Within r2SCAN+rVV10, a neutral Ag vacancy in Ag2CdGeTe2S2 (space group C2) is found to have a change in total cell magnetization due to one vacancy of 0.00 Bohr magnetons. Within r2SCAN+U, the neutral vanadium vacancy in O4Ti2V (space group C2/m) is found to have a change in total cell magnetization due to one vacancy of 1 Bohr magnetons.